Computed values

r2SCAN+rVV10 predicts that HoAl3Cl12 [P3112] has a Ho 5d orbital occupancy per atom of 1.6, an Al 3p orbital occupancy per atom of 1.4, a Cl 3p orbital occupancy per atom of 5.4 and an occupied Cl 3p band center relative to the valence band maximum of -1.83 eV.
r2SCAN+U predicts that monoclinic Na<sub>4</sub>MnTeO<sub>6</sub> [#5] has a Mn 3d orbital occupancy per atom of 5.2, an occupied Mn 3d band center relative to the valence band maximum of -2.38 eV, a Te 5s orbital occupancy per atom of 0.7, an occupied Te 5s band center relative to the valence band maximum of -10.12 eV, a Te 5p orbital occupancy per atom of 1.3 and an occupied Te 5p band center relative to the valence band maximum of -6.12 eV.
r²SCAN gives V4AlGeC2 [P-6m2] a V 3d orbital occupancy per atom of 3.9, a centre of gravity of the occupied V 3d states with respect to the Fermi energy of -2.71 eV, an Al 3p orbital occupancy per atom of 2.3, a centre of gravity of the occupied Al 3p states with respect to the Fermi energy of -3.36 eV, a Ge 4s orbital occupancy per atom of 1.4 and a centre of gravity of the occupied Ge 4s states with respect to the Fermi energy of -9.31 eV.
r²SCAN predicts that rhombohedral bismuth magnesium indium oxide (BiMg<sub>2</sub>InO<sub>6</sub>) [#146] has a Bi 6s orbital occupancy per atom of 1.0, an occupied Bi 6s band center relative to the valence band maximum of -8.31 eV, a Bi 6p orbital occupancy per atom of 1.1, an occupied Bi 6p band center relative to the valence band maximum of -3.57 eV, an In 5s orbital occupancy per atom of 0.6 and an occupied In 5s band center relative to the valence band maximum of -4.52 eV.
r2SCAN+rVV10 gives LaAsOSe2 [P4/nmm] an As 4p orbital occupancy per atom of 2.4, an occupied As 4p band center relative to the valence band maximum of -3.47 eV, an O 2p orbital occupancy per atom of 4.6, an occupied O 2p band center relative to the valence band maximum of -2.75 eV, a Se 4p orbital occupancy per atom of 4.4 and an occupied Se 4p band center relative to the valence band maximum of -2.10 eV.
r²SCAN predicts that trigonal Ce<sub>2</sub>(CN<sub>2</sub>)N<sub>2</sub> [#164] has a N 2p orbital occupancy per atom of 3.8 and an occupied N 2p band center relative to the valence band maximum of -2.73 eV.
r²SCAN gives MgZn2In [Amm2] a Zn 3d orbital occupancy per atom of 10, a centre of gravity of the occupied Zn 3d states with respect to the Fermi energy of -7.84 eV, an In 5s orbital occupancy per atom of 1.6, a centre of gravity of the occupied In 5s states with respect to the Fermi energy of -5.60 eV, an In 5p orbital occupancy per atom of 3.1 and a centre of gravity of the occupied In 5p states with respect to the Fermi energy of -3.44 eV.
r2SCAN+rVV10 gives monoclinic platinum titanium selenide (PtTi<sub>2</sub>Se<sub>6</sub>) [#12] a Pt 5d orbital occupancy per atom of 8.4, a centre of gravity of the occupied Pt 5d states with respect to the Fermi energy of -4.42 eV, a Ti 3d orbital occupancy per atom of 2.6, a centre of gravity of the occupied Ti 3d states with respect to the Fermi energy of -3.07 eV, a Se 4p orbital occupancy per atom of 4.4 and a centre of gravity of the occupied Se 4p states with respect to the Fermi energy of -3.18 eV.
r²SCAN gives tetragonal La<sub>2</sub>ScPd<sub>9</sub> intermetallic [#123] a La 5d orbital occupancy per atom of 2.2, a centre of gravity of the occupied La 5d states with respect to the Fermi energy of -2.97 eV, a La 4f orbital occupancy per atom of 0.3, a centre of gravity of the occupied La 4f states with respect to the Fermi energy of -2.46 eV, a Sc 3d orbital occupancy per atom of 1.6 and a centre of gravity of the occupied Sc 3d states with respect to the Fermi energy of -2.62 eV.
r2SCAN+rVV10 gives rhombohedral HgSbI<sub>3</sub> [#148] a Hg 5d orbital occupancy per atom of 10, an occupied Hg 5d band center relative to the valence band maximum of -4.94 eV, a Sb 5s orbital occupancy per atom of 2.0, an occupied Sb 5s band center relative to the valence band maximum of -8.79 eV, a Sb 5p orbital occupancy per atom of 2.4 and an I 5p orbital occupancy per atom of 5.2.
r²SCAN gives orthorhombic Ca<sub>2</sub>LaAu<sub>2</sub> intermetallic [#59] a La 5d orbital occupancy per atom of 2.6, a centre of gravity of the occupied La 5d states with respect to the Fermi energy of -2.03 eV, a La 4f orbital occupancy per atom of 0.2, a centre of gravity of the occupied La 4f states with respect to the Fermi energy of -2.37 eV, an Au 5d orbital occupancy per atom of 9.7 and a centre of gravity of the occupied Au 5d states with respect to the Fermi energy of -4.94 eV.
r2SCAN+rVV10 predicts that hexagonal barium antimonide (Ba<sub>5</sub>Sb<sub>3</sub>) [#193] has a Ba 5p orbital occupancy per atom of 6.0, an occupied Ba 5p band center relative to the valence band maximum of -14.20 eV, a Sb 5s orbital occupancy per atom of 1.8, an occupied Sb 5s band center relative to the valence band maximum of -8.49 eV, a Sb 5p orbital occupancy per atom of 4.9 and an occupied Sb 5p band center relative to the valence band maximum of -1.71 eV.
r²SCAN gives Y3AgIn3Ge2 [P-62m] an In 5p orbital occupancy per atom of 2.2, a centre of gravity of the occupied In 5p states with respect to the Fermi energy of -3.40 eV, a Ge 4s orbital occupancy per atom of 1.3, a centre of gravity of the occupied Ge 4s states with respect to the Fermi energy of -8.91 eV, a Ge 4p orbital occupancy per atom of 3.0 and a centre of gravity of the occupied Ge 4p states with respect to the Fermi energy of -2.97 eV.
r²SCAN predicts that tetragonal TaNbRuRh intermetallic [#119] has a Rh 4d orbital occupancy per atom of 8.2 and a centre of gravity of the occupied Rh 4d states with respect to the Fermi energy of -3.21 eV.
r²SCAN gives orthorhombic Zr<sub>3</sub>Mn intermetallic [#71] a Zr 4d orbital occupancy per atom of 3.2, a centre of gravity of the occupied Zr 4d states with respect to the Fermi energy of -1.45 eV, a Mn 3d orbital occupancy per atom of 5.4 and a centre of gravity of the occupied Mn 3d states with respect to the Fermi energy of -3.22 eV.
r²SCAN predicts that orthorhombic gadolinium tantalum oxide (Gd<sub>3</sub>TaO<sub>7</sub>) [#20] has an O 2p orbital occupancy per atom of 4.9 and an occupied O 2p band center relative to the valence band maximum of -2.16 eV.